Simulation summary

| Compound | Symmetry | Case | Functional | Remark | Result |
|---|---|---|---|---|---|
| U2N3 | P-3m1 | (0001) surface, 17.0 Å film | DFT-r2SCAN | - | DOS within ~0.2 eV of EF 0.632 states/eV per atom; spin polarization around the Fermi energy 100 %; highest spin magnetic moment among all atomic sites 1.283 Bohr magnetons |
| Mo2Cr | P-3m1 | Re substituting for Mo, 1 in 18 | DFT-r2SCAN | - | lattice constant a 4.311 Å; unit cell dimension c 2.664 Å; ⟨d⟩ from the doped site to its 8 NNs 2.642 Å; volume change per atom -0.261 % |
| rhombohedral ZnPbF₆ | R3̄ | - | DFT-PBEsol | - | ΔEf -2.05 eV per atom |
| ZrMo3S8 | P-6m2 | W substituting for Mo (site 2 of 2), 1 in 9 | DFT-r2SCAN | - | DOS within ~0.4 eV of EF 0.133 states/eV per atom |
| tetragonal Pt₄Pd₄Bi | I4/mmm | (100) facet, 4.2 Å thick layer | DFT-PBEsol | - | DOS within ~0.2 eV of EF 1.793 states/eV per atom |
| ScOsGe | P-62m | - | r²SCAN+SOC | - | DOS within ~0.4 eV of EF 0.255 states/eV per atom |
| tetragonal HfNb₂CN₂ | I4mm | (110) facet, 4.4 Å thick layer | rev-vdW-DF2 | - | theoretical energy gap 0.00 eV |
| tetragonal TaW₄Mo₅ | P4/mmm | (101) facet, 12.4 Å thick layer | DFT-HSE06 | doubtful: it includes the strain energy of another functional's geometry | surface energy γ 4.00 J/m² |